Computed values

Task: estimate the DFT (PBEsol) result for GdTeCl (space group P4/nmm, #129) (remark: without LO-TO splitting).
Answer: top zone-centre optical mode 264 cm⁻¹

Q: What does DFT (PBEsol) give for Hg$_{3}$SSe$_{2}$ (space group Cc, #9)?
A: The G$_{VRH}$ is 14.68 GPa, the aggregate Young's modulus Y (VRH) is 40.41 GPa, the maximum zone-centre vibrational frequency of the computational cell is 258.7 cm⁻¹, the polycrystalline Poisson's ratio ν (Hill average) is 0.376, the longitudinal acoustic velocity (polycrystalline average) is 3.050 km s⁻¹ and the v$_{t}$ (polycrystal) is 1.361 km s⁻¹.

Q: What does SCAN give for the Sr-Pb compound Sr$_{2}$Pb (space group Fm$\bar{3}$m, #225)?
A: The average electron effective mass is 0.11 mₑ.

Q: What does DFT (r2SCAN) give for ordered Mg$_{0.5}$Cd$_{0.25}$Hg$_{0.25}$Se (space group Pm, #6) (remark: without LO-TO splitting)?
A: The top zone-centre optical mode is 298 cm⁻¹.